Computed values

- substrate-free Hf0.5Zr0.5O2 film 6 cation layers thick, cut parallel to the (101) plane of the tetragonal P42/nmc crystal, indexed on a 3.6 × 3.6 × 5.2 Å cell, Hf and Zr in alternate planes, bare, doped with 1 Y for Hf and 1 interstitial H per 45 Å² cell, dopants in the second cation layer: r2SCAN+rVV10 (remark: not checked against measurements; the doped film is only metastable) solution energy, taking up bixbyite Y2O3 and H2O and giving off monoclinic HfO2 -0.272 eV per Y, ΔE_vac(doped) − ΔE_vac(undoped) with ΔE_vac taken as dopant-side face minus far face 0.02 eV
- Au (space group Fm-3m), free-standing 0.71 nm thick (111) film, 3 atomic layers, with 6.8 F atoms/nm² adsorbed in an ordered layer on the top face, 300 K, current along [10-1]: PBEsol on rescaled r2SCAN geometries (remark: not checked against measurements) G_ball/W (ΔE_F = -0.2 eV) 5.28 G₀/nm, G_ball/W (ΔE_F = -0.1 eV) 5.50 G₀/nm, G_ball/W (ΔE_F = +0.1 eV) 5.71 G₀/nm, G_ball/W (ΔE_F = +0.2 eV) 5.80 G₀/nm
- 2L WS2 (R-type, AbA BcB → AbA CaC sliding), sites lettered from the bottom, anions in capitals: rev-vdW-DF2 (remark: not checked against measurements) maximum interlayer shear stress 488 MPa
- HfSiO4 (space group I41/amd), Al on Si's site next to F on O's site, charge -1, spin 1/2, about Cs symmetry, nucleus: Si with 4 O at 1.60 to 1.63 Å, 3.64 Å from the atom with the most spin, mean of 2 alike: DD-PBE0 on HSE06 geometries (remark: this charge is never the stable one; the isotropic part lacks core polarization) isotropic hyperfine constant a(²⁹Si) -0.68 MHz, ²⁹Si anisotropic HFCC A_aniso (A∥ = A_iso + 2A_aniso) -0.94 MHz
- reaction of WOCl4(g) with 2 H2(g) to give W(s), 1/2 O2(g) and 4 HCl(g): CCSD(T) with measured sublimation enthalpies reaction enthalpy at 298 K 3.10 eV
- β-Si3N4(0001) with surface group densities of 6.0 nm⁻² for NH2 and 6.0 nm⁻² for NH, etch step (*N)2(*NH)Si(OH) + H2O(g) + NH3(g) → (*N)2Si(OH)2···*NH2 + NH3(g) (H2O adding across the Si-N back bond (to *NH), with NH3 as the proton's relay), 1.50 nm² cell: rev-vdW-DF2//r2SCAN+rVV10 (remark: r2SCAN+rVV10 missed its lab check on barriers; a higher saddle may lie on the way; a lower path may exist; the saddle covers only a later part of the step) reaction barrier measured from the adsorbed initial state 2.61 eV, energy of the transition state with respect to the infinitely separated reactants 1.70 eV
- the aqueous cleavage of the Si-O bond of SiF3-OHf(OH)3 (a cluster model of a silicate of Hf) by HF2⁻, 3 further explicit waters, etchant at 1 mol/L, an alternative to the lowest path found, associative path: ωB97M-V/C-PCM//B3LYP-D4 (remark: this method missed its lab check; the metal has fewer neighbors than in many solids, so may react far more easily than its film; the metal may hold too few waters; forms with a further bridge, which can be much lower, were left out) maximum Gibbs energy rise from the reactants or any minimum to a later transition state at 25 °C 55.6 kJ mol⁻¹
- thermal ALD of Ti5Si3 on Si/Ti-terminated Ti5Si3(0001) from Ti(CH3)2Cp2, then Si3H8, doses: 10 Pa for 2 s then 100 Pa for 10 s, with 5 s purges: a mean-field microkinetic model on rev-vdW-DF2 (worse than guessing on published processes) (remark: this model missed its lab check; the model has no sink for the precursor's carbon, so any that stays limits growth; no growth of Ti5Si3, with solid SiC favoured; that may be false, as this functional puts deposition too far uphill) net growth per cycle (GPC) of Si at 200 °C 0.00 atoms/nm², net growth per cycle (GPC) of Ti at 200 °C 0.00 atoms/nm², net growth per cycle (GPC) of Si at 300 °C 0.00 atoms/nm², net growth per cycle (GPC) of Ti at 300 °C 0.00 atoms/nm², net growth per cycle (GPC) of Si at 400 °C 0.00 atoms/nm², net growth per cycle (GPC) of Ti at 400 °C 0.00 atoms/nm²
- zinc-blende InP (space group F-43m), B on In's site next to interstitial H, charge +1, C3v symmetry: HSE06 at r2SCAN's lattice bond length r(H–P) at the defect centre (64-site cell, one-point Brillouin-zone sampling) 1.415 Å, average distance between the defect B and its 3 neighbouring P atoms in a supercell of 64 lattice sites sampled at a single k-point 1.975 Å
- diamond (Fd-3m) with Bi on 1.56% of the C sites (2.8×10²¹ cm⁻³), periodic array of neutral dopants, at the undoped r2SCAN lattice, no spin-orbit coupling: r2SCAN (remark: not checked against measurements; its carriers are neither clearly free nor bound) M_rms·V_cell for dopant scattering of electrons (q = 0.88 Å⁻¹, states 0.00 eV from E_c) 19 eV Å³
- BN (space group F-43m, cubic), silicon on the boron site adjacent to the boron vacancy, charge +1, spin 3/2, about Cs symmetry, nucleus: B with 4 N at 1.52 to 1.57 Å, 4.13 Å from the atom with the most spin, mean of 2 alike: r2SCAN on HSE06 geometries C_Q(¹¹B) 0.45 MHz, Voronoi atomic spin population ρ -0.007 electrons
- amorphous Si2N2O with 1.7 NH2, 3.4 OH and 3.4 NH per nm², O atom (in C2HF3O2; bonded to H and C; accepting an H bond from O) of reacted CF3COOH (inserted into a surface Si-N bond), coverage 0.85 per nm²: r2SCAN ΔSCF on r2SCAN+rVV10 geometries (remark: its lab check passed, but had no case like this; one small patch, and a learned potential made the glass; the surface is metastable, as it has a lower form; other products may be lower) O 1s BE (vs. E_vac of the adsorbate-free surface, one-point calibration to experiment) 538.72 eV, ΔBE(O 1s) vs. the substrate peak 2.37 eV, O 1s initial-state shift vs. the substrate line 1.39 eV, final-state contribution to the O 1s core-level shift relative to the substrate peak 0.98 eV
- single Zr atom adsorbed on a free-standing 1H-MoS2 monolayer containing one substitutional Re at one Mo site: HSE06+rVV10 on r2SCAN+rVV10 geometries (remark: the same calculation in r2SCAN+rVV10 missed its lab check; a lower state that displaces an atom of the sheet isn't counted) binding energy at the most stable site, relative to the free atom (positive = bound) 3.90 eV, ΔE_min (ref. adatom on pristine sheet) -0.77 eV
- Si(111), with one OH on each top Si atom, band of the O-H stretch of OH bonded to Si (3 modes per cell) at the reacting site after the step O-H* + HfCl4 → O-HfCl3* + HCl, 1.2 nm² cell: rev-vdW-DF2 (remark: an idealized termination; the product may have lower forms) mean bond length ⟨r⟩ of the stretching bonds 0.975 Å
- gas-phase protolysis NbH3Cp2 + HCl → NbH3CpCl + CpH: ωB97M-V//ωB97X-D3(BJ) (remark: this method missed its lab check on transition metals' reaction enthalpies) H(products) − H(reactants) at 298 K 83.2 kJ mol⁻¹, ΔG_r at 1 bar and 100 °C 61.6 kJ mol⁻¹, ΔG_r at 1 bar and 200 °C 56.1 kJ mol⁻¹, ΔG_r at 1 bar and 300 °C 50.8 kJ mol⁻¹, ΔG_r at 1 bar and 400 °C 45.6 kJ mol⁻¹
- aqueous-phase rupture of the Si–O linkage by the HF/H3O⁺ pair in aluminum silicate modeled as the cluster Si(OH)3-OAl(OH)2(H2O), 3 further explicit waters, etchant at 1 mol/L, its parts already together, associative path: PBE0-D3(BJ)/SMD//B3LYP-D4 (remark: this method missed its lab check; includes the metal's uptake of water; the metal may hold too few waters; forms with a further bridge, which can be much lower, were left out) ΔG of the reactant complex vs. separated reactants (25 °C) -56.9 kJ mol⁻¹, Gibbs free energy change at 25 °C from the separated reactants to transition state 1 (Si-F bond-forming step) -1.3 kJ mol⁻¹, relative free energy ΔG of the adduct IM1 at 25 °C (separated reactants taken as zero) -11.7 kJ mol⁻¹, Gibbs free energy of TS2 (2 H transfers) relative to the separated reactants at 25 °C -1.7 kJ mol⁻¹, G(INT2, adduct) − G(separated reactants) at 25 °C -31.6 kJ mol⁻¹, Gibbs free energy of TS3 (Si-O bond cleavage) relative to the separated reactants at 25 °C -4.8 kJ mol⁻¹
- the aqueous cleavage of the Sn-O bond of Sn(OH)3-OSn(OH)3 (a cluster model of SnO2) by OH⁻, 4 further explicit waters, etchant at 1 mol/L, hydrolysis: r2SCAN-D4/SMD//B3LYP-D4 (remark: this method missed its lab check; includes the metal's uptake of water; the metal may hold too few waters; forms with a further bridge, which can be much lower, were left out) ΔG of the reactant complex vs. separated reactants (25 °C) -167.9 kJ mol⁻¹, ΔG‡ (Sn–O cleavage, 25 °C, vs. separated reactants) -121.1 kJ mol⁻¹, Gibbs free energy of the product complex relative to the separated reactants at 25 °C -148.2 kJ mol⁻¹
- CCCHCHO(a) → CCCHCO(a) + H(a) on the Rh(100) facet: harmonic transition-state theory on RPBE//rev-vdW-DF2 log10 of the forward rate constant in s⁻¹ at 200 °C 7.5, log10 of the forward rate constant in s⁻¹ at 300 °C 8.5, log10 of the forward rate constant in s⁻¹ at 400 °C 9.3, log10 of the reverse rate constant in s⁻¹ at 300 °C, per site at unit coverages 5.9
- intermediate complex in the ligand exchange TaHBr4 + BH3 → TaH2Br3 + BH2Br in the gas phase, singlet, with both the old and the new bonds: ωB97M-V//ωB97X-D3(BJ) (remark: not checked against measurements) enthalpy change from the free reactants at 298 K -72.5 kJ mol⁻¹
- Ge–H cleavage of GeH2(GeH3)-H by NH2O⁻ (germanium cluster model, aqueous), 3 further explicit waters, etchant at 1 mol/L, an alternative to the lowest path found, associative path: ωB97M-V/SMD//B3LYP-D4 (remark: this method missed its lab check; ωB97M-V's barriers for Ge and SiGe are far above those from measured etch rates) maximum Gibbs energy rise from the reactants or any minimum to a later transition state at 25 °C 124.5 kJ mol⁻¹
- NaCl-type AlN with 16.7% Li and 16.7% Ta substitution on the cation sublattice, stress-free, one quasi-random Al32Li8Ta8N48 cell: r2SCAN (remark: the same calculation in HSE06 missed its lab check) theoretical band gap (counting any defect levels) 1.26 eV
- amorphous In-Ga-Zn oxide (In:Ga:Zn = 3:2:1), Zn atom (bonded to 5 O at 1.96 to 2.47 Å), defect-free, quenched sample 4: r2SCAN with semicore states (remark: such values missed their lab check; a learned potential made the glass) ⁶⁷Zn quadrupolar coupling constant C_Q 13.5 MHz
- initially bare Ta(110), after adsorbing 6.5 Cl per nm², removal of one surface atom as Ta(g), 0.92 nm² cell: RPBE//r2SCAN+rVV10 (remark: not checked against measurements; an upper bound) removal energy of the most easily removed site found, with surface species providing any ligands 8.28 eV
- AlN(0001) with OH (θ = 3/4) and H2O (θ = 1/4) coadsorbed on separate top-layer Al atoms, surface O atom (bonded to 2 H and Al; donating 2 H bonds to O; level with the adsorbate-free surface's top heavy atom; O-Al 1.82 Å) beside reacted acetic acid (split into C2H3O2 (on Al) and H (on O)), coverage 1.00 per nm²: HSE06 ΔSCF on r2SCAN+rVV10 geometries (remark: its lab check passed, but had no case like this; the slab has an unscreened polarization field; the surface is metastable, as it has a lower form; the slab's own field lowers the top's lines by roughly 0.55 eV against the substrate's; other products may be lower) O 1s BE (vs. E_vac of the adsorbate-free surface, one-point calibration to experiment) 537.87 eV
- low-density SiO2 glass, reaction Si-O + NH3 → Si-NH2 + H-O of one molecule with one Si-O bond, at one 1.63 Å bond picked as typical, with the attacked Si bonded to 4 O, and the leaving O to 2 Si at an angle of 136° to the bond: r2SCAN on r2SCAN+rVV10 geometries (remark: barely checked against measurements; the glass is a bond-switching model; probably about 0.2 eV too low, to judge by coupled cluster on molecules) reaction barrier measured from the free molecule and the empty glass 1.82 eV, E_TS − E(lowest state of the molecule beside the bond) 1.65 eV
- dissociation of adsorbed (CH3)2NNH2 into adsorbed CH3N(CH2)NH2 and H on NH-precovered Ru(0001) (9.8 NH per nm²), 1.02 nm² cell: RPBE//rev-vdW-DF2 (remark: the layer rearranges into a higher form than its reference, and a lower one may exist) activation energy from the adsorbed reactant 1.95 eV, transition-state energy referenced to the vapor-phase reactant 1.97 eV
- RhF6* → RhF5* + F* elementary reaction on Si-terminated MnP-type RhSi ((011) facet, axes b < a < c) with an Rh precoverage of 20.2 per nm², 1.58 nm² cell: rev-vdW-DF2 (remark: this method missed its lab check on clean surfaces' barriers; an adsorbed state may be short-lived) activation energy from the adsorbed reactant 0.30 eV
- clean TiN(100), surface N atom (bonded to 5 Ti, and to Al of the adsorbate; level with the adsorbate-free surface's top heavy atom) beside the adsorbed product of the step AlMe2Cl → AlMeCl* + Me*, coverage 0.86 per nm²: PBEsol ΔSCF on r2SCAN+rVV10 geometries (remark: its lab check passed, but had no case like this; the program warned about the relaxation's electronic state; the product may have lower forms) N 1s binding energy (referenced to the Fermi level, calibrated to one measured line) 397.31 eV, ΔBE(N 1s) vs. the substrate peak -0.13 eV
- CH2* → CH* + H*, Al/Cu-terminated η2-CuAl(001), axes b < c < a: RPBE//rev-vdW-DF2 activation energy from the adsorbed reactant 1.73 eV
- bare Cu(100) slab, C atom (in C2H6Al; bonded to 3 H and Al, and to Cu of the surface) of the adsorbed product of the step AlMe3 → AlMe2* + Me*, coverage 0.99 per nm²: r2SCAN ΔSCF on r2SCAN+rVV10 geometries (remark: its lab check passed, but had no case like this; the product may have lower forms) C 1s binding energy (referenced to the Fermi level, calibrated to one measured line) 283.35 eV
- amorphous In-Ga oxide (In:Ga = 1:5), O atom (bonded to 3 Ga; 2.67 Å from the defect) at an O vacancy (charge +2; the missing O was bonded to 1 In and 2 Ga; nearest metals In at 1.9 Å, Ga at 2.0 Å, Ga at 2.6 Å, Ga at 2.7 Å and In at 3.3 Å): r2SCAN (remark: not checked against measurements; a learned potential made the glass; includes a lasting rearrangement of the glass; without the cell's charged background, about 0.2 eV higher per unit of positive charge; with the core hole its sign may differ) O 1s XPS binding energy shift (initial-state approximation) referenced to the mean of all O sites in the defect-free film 0.44 eV, O 1s binding energy shift in the initial-state approximation, relative to the same atom without the defect 0.60 eV
- 4H-SiC (space group P63mc), Si on C's site next to interstitial H, on the quasi-cubic site of C, net spin 0 μB at charge +1 and 1 μB at charge 0, in a metastable form at charge 0: DD-r2SCAN (remark: one charge is never the lowest (negative U); such values missed their lab check) photon energy of vertical emission on electron capture at charge +1, if radiative 0.58 eV, vertical absorption energy for exciting an electron from the defect at charge 0 to the conduction band 1.92 eV, vertical PL energy, valence band hole captured by the defect at q = 0 1.58 eV, vertical photoionisation energy for hole release from charge state +1 2.93 eV